DFT results

amorphous In-Ga-Zn oxide (In:Ga:Zn = 2:1:2), O atom (bonded to 2 In, 1 Ga and 1 Zn at 2.02 to 2.12 Å), defect-free, quenched sample 2 by LAK on r2SCAN geometries (remark: such values missed their lab check; a learned potential made the glass) → C_Q (e²qQ/h) of ¹⁷O -1.32 MHz
amorphous In-Ga-Zn oxide (In:Ga:Zn = 3:1:2), O atom (bonded to 2 In and 2 Zn; 3.59 Å from the defect) at an O vacancy (charge +2; the missing O was bonded to 2 In and 2 Zn; nearest metals Zn at 2.1 Å, In at 2.4 Å, In at 2.5 Å, Zn at 2.5 Å and In at 3.2 Å) by r2SCAN meta-GGA (remark: such values missed their lab check; a learned potential made the glass) → C_Q (e²qQ/h) of ¹⁷O 3.37 MHz, EFG asymmetry parameter η 0.28
the reaction Al(CH3)3Cl* + RuCl(CO)3* → Ru(CH3)Cl(CO)3* + Al(CH3)2Cl* on Ru(0001) by harmonic transition-state theory on rev-vdW-DF2 (remark: this method missed its lab check on barriers; close to its periodic image, so may depend on the cell's size; the barrier may be far too high, as the path may not begin at the reactant's lowest pose; the path may not begin at the reactant's pose; only an estimate, as no saddle converged) → log10(k_rev/s⁻¹) at 300 °C, per site at unit coverages 0.4
SiH₂I₂/NiSi(111) with mixed Ni/Si termination by optB88-vdW//rev-vdW-DF2 (remark: the same calculation in rev-vdW-DF2 missed its lab check on binding energies; some starts fell apart, so it may be short-lived) → Gibbs free energy change on adsorption (harmonic) at 200 °C and 10 Pa 0.53 eV, Gibbs free energy change on adsorption (harmonic) at 300 °C and 10 Pa 0.78 eV, Gibbs free energy change on adsorption (harmonic) at 400 °C and 10 Pa 1.03 eV
GaN, silicon replacing gallium adjacent to a hydrogen interstitial (Si_Ga–Hᵢ), energetically preferred configuration in each charge state by DD-r2SCAN (remark: not checked against measurements) → relaxation volume in charge state 0 -2.6 Å3, rate of change of formation energy with (001) in-plane biaxial tensile strain at charge 0 85 meV/%, rate of change of the formation energy with uniaxial-stress tensile strain along [100], q = 0, lowest value over orientations 10 meV/%, strain derivative of the defect formation energy for uniaxial stress along [100] (tensile strain positive), charge state 0, maximum over defect orientations 38 meV/%
unsupported 4-cation-layer (001) slab cleaved from ferroelectric o-Hf₀.₅Zr₀.₅O₂ (Pca21), polar axis ∥ c, alternating Hf/Zr planes, relaxed in-plane cell, as-cut areas, clean, +/− faces from as-cut P by r2SCAN+rVV10 (remark: not checked against measurements; the film left that phase as it relaxed, and what it became depends on the search) → mean M–(μ_2-O) bond distance on the face with negative bound charge 1.97 Å, average net Bader charge of O with 2 cation neighbors at the P− surface -1.24 e, mean M–(μ_4-O) bond distance on the face with negative bound charge 2.22 Å, average net Bader charge of O with 4 cation neighbors at the P− surface -1.37 e
vapor-phase elimination of atomic O from PO₂Br to give POBr by B2GP-PLYP-D3(BJ)//ωB97X-D3(BJ) (remark: not checked against measurements) → dissociation energy at 0 K 4.84 eV
non-crystalline Ta₂O₅ with 4.7 surface OH groups per square nanometer, reaction [C4H9O3P]H* + Ru(EtCp)2 → [C4H9O3P]Ru(EtCp)* + EtCpH (Ru(EtCp)2 = bis(ethylcyclopentadienyl)ruthenium) at a full inhibitor layer of butylphosphonic acid (bound by BuPO3H2 + OH* → PC4H10O3* + H2O; 4.7 per nm²), less one molecule per cell,, lateral cell area 1.27 nm², under 10 Pa of gas by transition-state theory on r2SCAN+rVV10 (remark: not checked against measurements; from a constrained structure, not a true saddle; one patch of a glass that a learned potential made; the reference layer relaxed to a lower form; the separated products may be too high; the slab has a lower form; with estimated vibrations) → log10 of the net rate per site in s⁻¹ at 150 °C, ignoring competing reactions -17.2, log10 of the net rate per site in s⁻¹ at 250 °C, ignoring competing reactions -13.1, log10 of the net rate per site in s⁻¹ at 350 °C, ignoring competing reactions -10.3
transfer of the cyclo-C(CHCH₃)CHCHCHCH ligand from the Co adatom of Co(cyclo-C(CHCH₃)CHCHCHCH)* to the Co(0001) surface by rev-vdW-DF2 (remark: this method puts whole depositions too far uphill) → surface reaction energy ΔE, each adsorbate in its own cell -0.12 eV
hydroxylated monoclinic HfO2(-111), with 2.3 terminal OH and 2.3 bridging OH per nm², after replacing 1.5 OH per nm² by Br, reaction OH(surface) + 1/2 Br2(g) → Br(surface) + 1/2 O2(g) + 1/2 H2(g), 1.31 nm² cell by r2SCAN+rVV10 (remark: not checked against measurements) → average reaction energy from zero to this coverage 1.31 eV
L12 Mg₃In (space group Pm3̄m) by r2SCAN with spin–orbit coupling (remark: not checked against measurements) → total Fermi surface area, summed over both spins 31.1 Å⁻², ⟨vF⟩ 11.9 ×10⁵ m/s, density of states at the Fermi level 0.376 states/(eV atom)
the aqueous cleavage of the Si-H bond of SiH(SiH3)2-H (a cluster model of silicon) by water (helped by ethylenediamine), 3 further explicit waters, etchant at 1 mol/L, associative path by ωB97M-V/SMD//B3LYP-D4 (remark: this method missed its lab check) → Eel(reactant complex) − Eel(separated reactants) -24.3 kJ mol⁻¹, electronic energy change from the separated reactants to the first transition state (forming the Si-O bond) 10.4 kJ mol⁻¹, electronic energy ΔE of the addition intermediate referenced to the free reactants 1.8 kJ mol⁻¹, E_elec of the Si–H cleavage/H-transfer transition state TS2 relative to the sum of the isolated reactant energies 41.2 kJ mol⁻¹, E_elec(PC) rel. to isolated reactants -63.4 kJ mol⁻¹
non-crystalline In–Ga–Zn oxide with [In]:[Ga]:[Zn] = 2:1:3, O atom (neighbours Ga at 1.89 Å (which has 4 O), In at 2.14 Å (5 O), In at 2.24 Å (5 O), In at 2.32 Å (5 O); 2.71 Å from the defect) at interstitial H (charge -1; as H on metal; nearest metals Ga at 1.7 Å, Zn at 2.0 Å, Zn at 2.4 Å, Zn at 2.8 Å and Zn at 3.2 Å) by LAK on r2SCAN geometries (remark: such values missed their lab check; a learned potential made the glass; usually not the lowest form at this charge; the sign means little, as η is near 1) → C_Q (e²qQ/h) of ¹⁷O -1.74 MHz, EFG asymmetry parameter η 0.93
adsorbed CH₃I on Si-terminated NbSi₂(101̄2) by optB88-vdW//rev-vdW-DF2 (remark: the same calculation in rev-vdW-DF2 missed its lab check on binding energies) → Gibbs free energy change on adsorption (harmonic) at 200 °C and 10 Pa 0.44 eV, Gibbs free energy change on adsorption (harmonic) at 300 °C and 10 Pa 0.66 eV, Gibbs free energy change on adsorption (harmonic) at 400 °C and 10 Pa 0.88 eV
NiSi₂, open [112̄] step on the (111) surface, CaF2-type, no reconstruction, vicinal (132) with 7.6 Å wide terraces ending in a complete Si-Ni-Si trilayer, step one trilayer high, 2nd-lowest-energy edge (PBEsol, mid-range μ), minimum edge CN = 5 on Si, +1 Si per period vs. bulk plus terraces by GGA-PBEsol → E_step(unrelaxed) − E_step(relaxed) per step period 319 meV, number of extra broken bonds per step period relative to the terraces (2.80 Å cutoff) 4, period along the step edge 6.60 Å, h_step 3.11 Å
InGaZnO₄ (amorphous, low density, 4.75 g/cm³), O atom (of a hydroxyl; neighbours Ga at 1.82 Å (which has 4 O), In at 2.24 Å (6 O); H at 1.006 Å; 1.01 Å from the defect) at interstitial H (charge -1; as a hydroxyl; nearest metals Ga at 2.4 Å, In at 2.5 Å, In at 2.6 Å, In at 2.8 Å and Ga at 3.0 Å) by r2SCAN meta-GGA (remark: such values missed their lab check; a learned potential made the glass; it may ionize in a larger cell; metals trap two of the electrons, and in HSE06 such forms are almost never as stable as charge +1) → C_Q (e²qQ/h) of ¹⁷O 5.41 MHz, EFG asymmetry parameter η 0.77
Al(dmap)(CH3)2 adsorbed on Al-terminated θ-CuAl2(001), dmap: 1-dimethylamino-2-propoxide by rev-vdW-DF2 → ΔZPVE on adsorption 0.02 eV, net atoms-in-molecules (AIM) charge of the adsorbate -0.60 e, work function change upon adsorption at one adsorbate per 1.83 nm² -0.69 eV, largest harmonic frequency of the adsorbed species 3057 cm-1
ZrO₂ with the antipolar Pbca structure, polar-phase (111) in-plane lattice, ε∥ = +2%, this phase in its lowest-energy epitaxial orientation by HSE06 on r2SCAN+rVV10 geometries (remark: not checked against measurements) → energy relative to the polar orthorhombic Pca2_1 film 6.4 meV per formula unit
one Cr atom on free-standing monolayer 1T-HfSe2 with two Se vacancies, one in each face and as close as they can be by HSE06+rVV10 on r2SCAN+rVV10 geometries (remark: not checked against measurements; the empty opening is metastable; assumes that the spin changes freely) → penetration barrier through the sheet from the landing site 1.13 eV
TiSi₂ (space group Fddd), rhodium replacing silicon (Rh_Si), rich limits from the elemental reference phases or the onset of spontaneous vacancy formation, neglecting secondary compound phases by optB86b-vdW on r2SCAN geometries (remark: not checked against measurements) → dissolution energy of Rh from bulk Rh (Ti-rich) 0.09 eV, dissolution energy of Rh from bulk Rh (Si-rich) 0.92 eV
the reaction CH3C(C)CH3* + O* → CH3C(C)CH2* + OH* on Mo(110) by rev-vdW-DF2 (remark: not checked against measurements) → surface reaction energy ΔE, each adsorbate in its own cell 0.42 eV
NH adlayer on Al-terminated NiAl(100), 1.0 nm² of surface per periodic cell by RPBE//rev-vdW-DF2 (remark: not checked against measurements) → average formation energy per adsorbed species at 1.0 per square nanometre, relative to NH₃ and H₂ in the gas phase -0.52 eV
beta-SiC, silver replacing silicon (Ag_Si), charge-neutral, N↑ − N↓ = 3 by r2SCAN meta-GGA → Ag–C interatomic distance (4 closest C neighbours) 2.14 Å, force constant k of the Ag–C stretch (4 nearest C atoms) 5.8 eV/Å²
dissociation of adsorbed AlClF into AlCl* and F* on Al-terminated Al₃Ti(110) by optB88-vdW//rev-vdW-DF2 (remark: this method puts whole depositions too far uphill) → surface reaction energy ΔE, each adsorbate in its own cell 0.51 eV
wurtzite AlN (space group P63mc), interstitial H next to interstitial N, charge 0 by r2SCAN meta-GGA → QTAIM charge of a single N atom 2.5 Å away from the defect centre -2.37 e, average net Bader charge of 2 nitrogen atoms at a distance of 2.6 Å from the defect centre -2.38 e, QTAIM charge of a single Al atom 2.6 Å away from the defect centre 2.40 e, QTAIM charge of a single Al atom 2.8 Å away from the defect centre 2.40 e, QTAIM charge of a single Al atom 3.0 Å away from the defect centre 2.40 e, QTAIM charge of a single Al atom 3.1 Å away from the defect centre 2.40 e
amorphous oxide of In and Zn in the atomic ratio 1:5, Zn atom (bonded to 3 O and 1 H; to 4 O without the defect; 1.66 Å from the defect) at interstitial H (charge -1; as H on metal; nearest metals Zn at 1.6 Å, Zn at 1.7 Å, Zn at 2.7 Å, Zn at 2.7 Å and Zn at 2.8 Å) by HSE06 on r2SCAN geometries (remark: such values missed their lab check; a learned potential made the glass; usually not the lowest form at this charge) → ⁶⁷Zn quadrupole coupling C_Q (eQV_zz/h) 20.6 MHz
HfO2/SiO2 on Si(110), Hf atom (bonded to 5 O at 1.94 to 2.12 Å; 0.5 Å into the amorphous SiO2 from the SiO2/HfO2 interface nearest the channel's lower face) in a stack by HSE06 hybrid DFT (remark: one small model of the interface) → IAO atomic charge of hafnium in the electronic ground state 1.66 e
polar o-ZrO₂ co-doped on the cation sublattice with Al (12.5%) and Ta (12.5%), fully relaxed, one Zr₂₄Al₄Ta₄O₆₄ special quasirandom structure (SQS), single-domain, x_1 along the long axis and x_3 along P, with P referenced to fluorite by r2SCAN+rVV10 (remark: not checked against measurements) → C11 243 GPa, C22 360 GPa, C33 351 GPa, C23 122 GPa, C13 59 GPa, C12 95 GPa
clean W(110) surface, reaction Hf(NEtMe)4 → C12H31HfN4* + H* (by C-H scission; Hf(NEtMe)4 = tetrakis(ethylmethylamido)hafnium) at a full inhibitor layer of trimethoxy(propyl)silane (bound by Si(nPr)(OMe)3 → SiC5H13O2* + CH2O* + ½ H2; 2.0 per nm²), lateral cell area 1.48 nm², under 10 Pa of gas by transition-state theory on rev-vdW-DF2//r2SCAN+rVV10 (remark: not checked against measurements; an unconfirmed saddle; the inhibitors move aside, over an unknown barrier; with estimated vibrations) → Ea(from adsorbed state, 250 °C) in the Arrhenius rate law 1.41 eV, log10 of the surface reaction rate constant relative to the adsorbed state, k in s⁻¹, T = 250 °C -4.1, log10 of the reactive sticking coefficient at 250 °C -17.4
gas-phase reaction SiH2(NEt2)2 → SiH(NEt2) + HNEt2 by ωB97M-V//PBE0-D3(BJ) (remark: not checked against measurements) → molar enthalpy of reaction, Δ_rH_m, at 298 K 202.8 kJ mol⁻¹, ΔG (298 K, 1 bar) 149 kJ mol⁻¹, ΔG (500 K, 1 bar) 109 kJ mol⁻¹, ΔG (700 K, 1 bar) 70 kJ mol⁻¹
the reaction N2* → 2 N* on Rh(111) precovered with 7.9 NH per nm², 1.01 nm² cell by RPBE//rev-vdW-DF2 (remark: the layer rearranges into a higher form than its reference, and a lower one may exist) → reverse barrier height, Eb,rev, from products at infinite separation on the surface 1.66 eV, apparent activation barrier, referenced to the gas-phase reactant 4.26 eV, TS energy shift, covered minus clean surface, gas-referenced 1.88 eV
MgO (space group Fm3̄m), shear displacement of 1/2[11̄0] across the (110) slip plane, εzz = +3% (z ∥ plane normal), enthalpy at the corresponding fixed σzz by HSE06 on r2SCAN geometries (remark: not checked against measurements) → γ_usf with in-plane atomic positions held fixed and relaxation along the plane normal 748 mJ/m²